Relaxed structures from a DFT study of interstitial H near the interface of orthorhombic Hf0.5Zr0.5O2(100) on amorphous Al2O3

They can include metastable forms and reference structures, such as a clean host or a free molecule. Learned potentials proposed many of the starting structures, and made any amorphous part.

A periodic cell (Al108HHf50O362Zr50, charge -1), relaxed in HSE06:
571
Lattice="11.3553 11.343 0 -11.2586 11.343 0 0 0 24.4208" pbc="T T T"
O 2.391 5.826 0.02
O -4.213 15.358 0.015
O -7.685 8.171 0.116
O 3.601 8.181 0.103
O -3.73 8.644 0.089
O 7.552 8.689 0.112
O -6.816 10.772 0.086
O 4.477 10.785 0.093
O -5.041 12.948 0.087
O 6.24 12.942 0.104
O 7.161 15.302 0.062
O 1.377 3.381 0.172
O -2.664 6.091 0.159
O 1.422 14.731 0.176
O 4.754 15.834 0.233
O -2.601 17.467 0.186
O -1.224 10.055 0.381
O 10.079 10.077 0.396
O -6.61 15.789 0.437
O -0.18 6.444 0.528
O -9.491 10.989 0.524
O 1.8 10.986 0.517
O -2.254 13.546 0.516
O 9.01 13.515 0.482
O -0.105 17.808 0.513
Zr -4.89 11.121 0.935
Zr 6.411 11.108 0.941
Zr 4.15 6.362 1.032
Zr -2.426 4.246 1.136
Zr -9.339 12.986 1.139
Zr 1.96 12.97 1.129
Zr -2.425 15.599 1.117
Zr 4.197 17.722 1.054
Zr -0.198 8.303 1.204
Zr -0.158 19.652 1.231
Hf 1.09 5.059 1.434
Hf 3.242 9.722 1.45
Hf 1.115 16.405 1.42
Hf -3.734 7.2 1.494
Hf -8.056 9.731 1.46
Hf -1.387 11.957 1.541
Hf -5.699 14.37 1.492
Hf 5.589 14.388 1.47
Hf -3.724 18.546 1.496
Hf 9.918 11.96 1.557
O -7.474 13.127 1.83
O 3.821 13.178 1.812
O -3.147 10.948 1.949
O 8.154 10.965 1.968
O -0.658 4.029 2.081
O 1.528 8.604 2.075
O -0.637 15.419 2.081
O 1.588 19.951 2.071
O -5.37 6.18 2.23
O 5.911 6.202 2.272
O -1.845 7.922 2.418
O -1.802 19.27 2.429
O 0.422 1.141 2.495
O -6.218 10.216 2.459
O 5.082 10.219 2.458
O 0.46 12.493 2.48
O 2.843 16.989 2.52
O 2.81 5.647 2.56
O -3.935 14.759 2.571
O 7.357 14.757 2.566
O -7.447 8.001 2.733
O 3.847 8.017 2.739
O -5.185 12.545 2.722
O 6.098 12.566 2.712
O 1.638 3.396 2.792
O -2.929 5.666 2.793
O 1.66 14.755 2.794
O -2.906 17.022 2.798
O -0.754 10.3 2.873
O -0.705 21.641 2.878
O 0.389 6.398 3.108
O -4.202 8.544 3.093
O 7.101 8.557 3.097
O -8.654 10.93 3.13
O 2.643 10.958 3.109
O 0.431 17.763 3.099
O -1.86 13.104 3.217
O 9.448 13.12 3.214
O 4.93 15.303 3.218
O -6.352 15.26 3.276
Zr -2.511 9.655 3.695
Zr 8.793 9.653 3.701
Zr -6.911 11.979 3.721
Zr 4.39 11.976 3.718
Zr -0.154 2.891 3.779
Zr 2.119 7.424 3.786
Zr -0.127 14.241 3.766
Zr 2.162 18.774 3.782
Zr -4.709 5.13 3.856
Zr -4.671 16.476 3.866
Hf 3.084 4.09 4.122
Hf -1.416 6.37 4.073
Hf 5.328 8.646 4.08
Hf -5.973 8.65 4.08
Hf -10.5 10.895 4.103
Hf 0.803 10.898 4.096
Hf -3.692 13.19 4.084
Hf 7.609 13.186 4.076
Hf 3.118 15.43 4.111
Hf -1.38 17.713 4.064
O -3.563 11.117 4.635
O 7.74 11.121 4.636
O -8.067 13.361 4.641
O 3.244 13.371 4.632
O -1.283 4.341 4.671
O -5.846 6.618 4.703
O 5.46 6.622 4.729
O 0.96 8.865 4.655
O -1.243 15.685 4.675
O 1.009 20.205 4.655
O 0.159 1.284 5.129
O 2.421 5.832 5.144
O -2.08 8.106 5.085
O -6.603 10.389 5.117
O 4.7 10.39 5.111
O 0.209 12.631 5.12
O 2.47 17.174 5.121
O -2.035 19.447 5.089
O -4.307 14.882 5.201
O 6.994 14.881 5.183
O 1.325 3.549 5.414
O -3.2 5.832 5.378
O -7.739 8.124 5.381
O 3.565 8.126 5.388
O -0.912 10.373 5.45
O -5.438 12.64 5.384
O 5.865 12.641 5.38
O 1.371 14.895 5.414
O -3.154 17.177 5.387
O -0.866 21.711 5.451
O -0.17 6.578 5.814
O -4.667 8.862 5.795
O 6.639 8.866 5.799
O -9.204 11.094 5.837
O 2.106 11.098 5.829
O -2.4 13.38 5.832
O 8.903 13.378 5.827
O 4.402 15.647 5.841
O -0.123 17.92 5.809
O -6.909 15.647 5.865
Zr -2.551 4.085 6.408
Zr 4.233 6.368 6.416
Zr -0.289 8.632 6.4
Zr -4.789 10.899 6.387
Zr 6.517 10.899 6.386
Zr -9.297 13.13 6.405
Zr 2.005 13.133 6.399
Zr -2.507 15.432 6.415
Zr 4.283 17.708 6.402
Zr -0.244 19.971 6.402
Hf 0.972 5.147 6.726
Hf -3.534 7.424 6.708
Hf -8.04 9.697 6.74
Hf 3.264 9.7 6.739
Hf -1.271 11.961 6.724
Hf 10.035 11.96 6.724
Hf 5.547 14.22 6.742
Hf 1.015 16.491 6.722
Hf -3.491 18.768 6.713
Hf -5.756 14.219 6.75
O -0.721 3.995 7.311
O -5.222 6.272 7.255
O 6.085 6.272 7.271
O 1.539 8.601 7.309
O -2.987 10.834 7.32
O 8.318 10.836 7.321
O -7.47 13.068 7.312
O 3.833 13.073 7.31
O -0.674 15.341 7.314
O 1.588 19.94 7.305
O 0.462 1.116 7.734
O 2.738 5.671 7.723
O 0.51 12.462 7.73
O 2.783 17.018 7.704
O -1.776 7.959 7.761
O -6.25 10.209 7.795
O 5.053 10.212 7.793
O -3.988 14.76 7.771
O 7.315 14.761 7.754
O -1.73 19.301 7.763
O -2.85 5.677 7.986
O -7.402 7.96 8.004
O 3.902 7.962 8.009
O -0.657 10.208 8.041
O -5.11 12.5 8.047
O 6.194 12.502 8.044
O -2.804 17.02 7.995
O -0.609 21.55 8.041
O 1.617 3.395 8.06
O 1.664 14.74 8.06
O -4.129 8.525 8.45
O 0.391 6.306 8.452
O 7.177 8.529 8.453
O -8.606 10.816 8.501
O 2.699 10.821 8.499
O -1.843 13.119 8.488
O 9.464 13.121 8.483
O -6.345 15.33 8.5
O 4.959 15.335 8.489
O 0.438 17.647 8.453
Zr -0.189 2.866 9.049
Zr -4.67 5.162 9.007
Zr 2.13 7.387 9.012
Zr -6.862 11.925 9.048
Zr 4.444 11.927 9.046
Zr -0.142 14.211 9.049
Zr -4.624 16.504 9.018
Zr 2.18 18.728 9.006
Zr -2.454 9.716 9.081
Zr 8.854 9.714 9.081
Hf -10.471 10.815 9.298
Hf 0.835 10.817 9.298
Hf 3.109 4.008 9.37
Hf -1.414 6.395 9.35
Hf -5.911 8.577 9.403
Hf 5.395 8.578 9.406
Hf -3.642 13.197 9.423
Hf 7.665 13.195 9.416
Hf 3.159 15.347 9.366
Hf -1.365 17.735 9.355
O -5.915 6.539 9.83
O 5.39 6.541 9.837
O 0.953 8.816 9.929
O -8.044 13.315 9.949
O 1.002 20.156 9.928
O -1.216 4.373 10.001
O -3.575 11.175 9.984
O 7.732 11.175 9.983
O 3.263 13.315 9.953
O -1.171 15.714 10.007
O 2.461 5.737 10.246
O 2.517 17.078 10.236
O 0.213 1.194 10.301
O 0.261 12.539 10.299
O 7.099 14.939 10.334
O -1.994 8.121 10.414
O -4.223 14.935 10.356
O -1.946 19.461 10.418
O -3.227 5.89 10.542
O -6.55 10.334 10.51
O 4.758 10.336 10.508
O -0.986 10.438 10.636
O 10.322 10.435 10.635
O -3.181 17.229 10.552
O 1.322 3.482 10.723
O -7.767 8.062 10.664
O 3.539 8.065 10.668
O -5.506 12.691 10.725
O 5.801 12.695 10.723
O 1.368 14.826 10.725
O -4.511 8.902 11.005
O 6.796 8.902 11.008
O -0.172 6.62 11.176
O -9.18 10.929 11.196
O 2.126 10.931 11.196
O -2.356 13.372 11.17
O 8.956 13.372 11.162
O -6.885 15.586 11.236
O 4.425 15.581 11.235
O -0.126 17.96 11.181
Zr -9.374 12.904 11.531
Zr 1.927 12.904 11.531
Zr -2.674 4.162 11.649
Zr 4.108 6.282 11.643
Zr 4.157 17.622 11.636
Zr -0.189 20.101 11.65
Zr -0.237 8.76 11.651
Zr -4.784 10.862 11.704
Zr 6.525 10.863 11.701
Zr -2.629 15.507 11.661
Hf 0.807 5.061 11.886
Hf 0.848 16.397 11.894
Hf -3.424 7.42 11.958
Hf -3.376 18.763 11.966
Hf -7.91 9.54 12.115
Hf 3.397 9.543 12.119
Hf -1.246 11.957 12.178
Hf 10.067 11.96 12.174
Hf -5.924 14.079 12.225
Hf 5.37 14.07 12.232
O -5.399 6.847 12.338
O 5.909 6.848 12.344
O -0.848 4.133 12.655
O 2.355 5.938 12.731
O -2.861 10.685 12.713
O 8.448 10.691 12.714
O -0.807 15.473 12.665
O 2.404 17.277 12.726
O 1.511 8.544 12.791
O -7.838 13.331 12.765
O 3.456 13.324 12.776
O 1.559 19.882 12.792
O 0.393 1.65 12.927
O 0.435 12.993 12.928
O -4.153 14.727 12.973
O 7.149 14.721 12.956
O -2.992 5.708 13.091
O -1.627 8.089 13.124
O -0.181 10.359 13.111
O -2.943 17.055 13.106
O -1.576 19.435 13.129
O -0.131 21.701 13.11
O -6.098 9.793 13.182
O 5.209 9.795 13.182
O -5.149 12.256 13.218
O 6.149 12.251 13.214
O -7.487 7.706 13.431
O 3.82 7.712 13.434
O -3.914 8.256 13.829
O 7.393 8.267 13.829
O -1.872 1.98 13.901
Al -0.335 2.991 13.943
O 1.372 3.88 13.916
Al -5.675 7.805 13.888
Al 5.633 7.811 13.892
O -8.431 10.439 13.903
O 2.875 10.445 13.905
O -1.828 13.319 13.915
O 1.41 15.229 13.908
Al -0.292 14.329 13.952
Al 2.162 18.506 14.049
Al 2.113 7.17 14.052
Al -2.633 9.51 14.082
Al 8.679 9.514 14.081
O 4.454 15.142 14.149
O -6.846 15.153 14.147
Al 2.894 2.909 14.193
Al 1.204 9.92 14.199
Al 2.927 14.253 14.199
Al 1.254 21.255 14.195
Al -3.336 14.075 14.373
Al 7.97 14.07 14.355
O 0.314 6.383 14.467
O 0.359 17.721 14.472
Al -3.624 5.746 14.739
Al -1.128 7.362 14.737
Al -1.08 18.706 14.743
O -5.377 6.083 14.79
O 5.933 6.087 14.795
Al -4.856 11.678 14.849
Al 6.448 11.669 14.843
Al -3.572 17.089 14.757
Al -7.087 9.945 15.008
Al 4.213 9.948 15.015
Al 4.472 5.187 15.207
Al 4.521 16.522 15.206
O 2.757 5.83 15.348
O 1.586 8.434 15.291
O -3.529 10.552 15.265
O 7.782 10.552 15.268
O 2.806 17.164 15.35
O 1.638 19.768 15.291
O -3.21 4.144 15.4
Al 0.971 4.977 15.402
O -1.271 9.059 15.392
O -3.156 15.486 15.427
Al 1.014 16.314 15.408
O -1.217 20.405 15.399
O -6.029 8.524 15.49
O 5.278 8.532 15.491
O -4.26 13.161 15.506
O 7.055 13.15 15.488
O -8.904 13.431 15.547
O -0.498 3.882 15.582
O -10.524 10.97 15.636
O 0.771 10.984 15.636
O 2.354 13.465 15.56
O -0.451 15.214 15.597
O -2.386 6.604 15.726
O -2.339 17.958 15.735
O -6.239 11.317 15.81
O 5.063 11.324 15.808
O -8.06 9.928 16.528
O 3.24 9.934 16.532
Al -9.583 12.232 16.506
Al 1.677 12.261 16.52
Al -1.938 3.999 16.643
Al -0.299 9.973 16.583
Al -0.236 21.308 16.591
Al -1.883 15.323 16.675
O 4.44 4.91 16.961
Al -5.184 8.145 16.998
Al 6.126 8.159 16.999
Al 2.205 8.645 16.957
Al -3.103 10.305 16.962
Al 8.216 10.31 16.963
O 4.491 16.246 16.958
Al 2.262 19.979 16.952
O 1.168 5.238 17.221
Al -3.935 13.342 17.205
Al 7.382 13.336 17.183
O 1.219 16.583 17.226
O -2.221 2.333 17.251
O -3.451 8.627 17.324
O 7.86 8.639 17.332
O -2.186 13.668 17.305
O -4.657 6.462 17.43
O -1.503 10.9 17.437
O 9.82 10.908 17.442
O -4.61 17.814 17.425
Al 2.917 5.668 17.504
Al -6.96 10.988 17.498
Al 4.329 11.008 17.496
Al 2.971 17.008 17.493
O 0.481 1.372 17.738
Al -2.751 6.878 17.677
Al -2.702 18.233 17.691
O 3.076 7.388 17.784
O 0.705 9.177 17.804
O -3.969 11.641 17.754
O 7.365 11.648 17.761
O 2.822 11.988 17.849
O 0.491 12.723 17.77
O 3.147 18.727 17.776
O 0.771 20.513 17.812
O -5.954 9.414 17.931
O 5.345 9.424 17.928
O -8.463 11.965 17.858
O -4.817 14.583 17.911
O 6.5 14.579 17.867
Al -5.324 16.223 17.919
Al 5.989 16.208 17.913
O -2.325 5.076 17.979
O -2.267 16.43 17.991
Al -1.185 1.215 18.172
O -0.982 7.147 18.245
Al -1.173 12.523 18.258
O -0.924 18.504 18.26
Al 0.209 5.851 18.594
Al 0.263 17.205 18.597
O -6.201 11.616 19.019
O 5.104 11.664 18.988
Al -9.621 12.409 19.172
Al 1.683 12.438 19.178
O 3.078 5.346 19.316
Al 0.024 8.345 19.293
O 3.159 16.691 19.311
Al 0.095 19.685 19.316
O 1.187 7.011 19.486
Al 6.926 11.449 19.469
Al -4.361 11.451 19.472
O 1.27 18.348 19.485
Al -6.296 9.227 19.621
Al 4.978 9.216 19.609
O 1.652 2.817 19.726
O -0.46 4.703 19.747
O -3.307 6.791 19.728
O -5.411 16.313 19.68
O 5.913 16.285 19.678
O -3.276 18.17 19.707
O -1.139 2.082 19.752
Al 3.02 7.265 19.786
O -8.076 9.198 19.848
O 3.201 9.229 19.807
O -1.082 13.478 19.795
O 1.714 14.193 19.752
O -0.407 16.081 19.769
Al 3.113 18.59 19.771
O -6.299 7.485 19.875
O 4.968 7.485 19.898
Al -2.263 5.124 19.952
O -10.786 11.172 19.981
O 0.519 11.209 19.989
O -2.472 11.534 19.994
Al -2.22 16.493 19.96
O -1.497 8.909 20.109
O 8.774 11.491 20.079
O -1.421 20.247 20.149
Al 3.02 3.865 20.241
O -3.19 3.691 20.318
Al -4.983 6.461 20.349
O -6.831 14.168 20.278
O 4.489 14.187 20.343
O -3.159 15.063 20.32
Al 3.09 15.227 20.257
Al 0.064 3.172 20.401
Al 6.309 6.483 20.367
O -4.879 10.022 20.375
O 6.38 10.022 20.352
Al -6.831 12.419 20.442
Al 4.493 12.429 20.443
O -4.457 12.981 20.354
O 6.832 12.983 20.351
Al 0.122 14.553 20.422
Al -5.012 14.733 20.441
O -8.507 11.877 20.513
O 2.809 11.898 20.503
Al 6.317 14.729 20.491
Al -2.677 13.34 20.649
Al 8.624 13.299 20.638
Al 2.048 10.251 20.744
Al -1.057 10.577 20.666
Al 10.231 10.596 20.672
Al -9.251 10.23 20.755
O 0.787 8.972 20.963
O 0.882 20.273 20.982
Al -2.352 7.68 21.157
Al -2.368 19.052 21.154
O -1.903 17.356 21.545
O -1.936 5.968 21.553
O 2.907 7.298 21.761
O 3.099 18.507 21.811
O 2.426 4.23 21.903
O 2.54 15.637 21.945
O -3.531 8.682 22.037
O 7.759 8.784 22.043
O -6.271 11.647 21.968
O 5.055 11.646 21.964
O 0.168 2.702 22.107
O -4.871 6.246 22.084
Al -5.003 10.306 22.123
Al 6.336 10.289 22.11
O 0.241 14.105 22.13
O -4.67 17.666 22.079
O -5.113 14.875 22.247
O 6.277 14.865 22.299
Al 0.382 8.034 22.397
O -8.514 10.083 22.422
O 2.787 10.116 22.408
O -1.057 10.577 22.416
O 10.3 10.567 22.425
O -2.575 13.435 22.423
O 8.761 13.396 22.406
Al 0.309 19.462 22.419
O 0.57 6.285 22.489
O 0.521 17.708 22.454
O -5.993 8.88 22.56
O 5.309 8.891 22.572
Al 2.311 5.863 22.672
Al 2.175 17.249 22.655
H 4.299 5.59 22.774
Al -7.698 8.544 22.808
Al 3.598 8.572 22.801
Al 1.733 2.953 22.915
O -1.368 7.958 22.853
Al 1.815 14.321 22.925
O -1.401 19.331 22.909
Al -4.687 7.77 23.111
Al 6.623 7.79 23.13
Al -7.632 11.48 23.113
Al 3.693 11.494 23.102
Al -1.177 5.975 23.279
Al -5.44 16.377 23.318
Al -1.204 17.351 23.29
Al -1.145 2.446 23.42
Al -2.445 9.56 23.391
Al 8.847 9.595 23.42
O -3.895 10.838 23.407
O 7.414 10.886 23.418
O -8.554 12.932 23.395
O 2.77 12.948 23.393
Al -1.105 13.814 23.431
Al 7.333 13.833 23.41
Al -4.051 13.919 23.35
Al 6.112 16.326 23.418
O -1.263 4.202 23.779
O 0.822 8.934 23.82
Al 0.229 10.662 23.806
O -1.235 15.576 23.769
O 0.854 20.284 23.842
Al 0.29 22.02 23.836
O -0.177 1.089 24.247
O -0.136 12.423 24.219
O -5.38 6.684 24.335
O 5.95 6.708 24.374
O 2.479 17.163 24.379
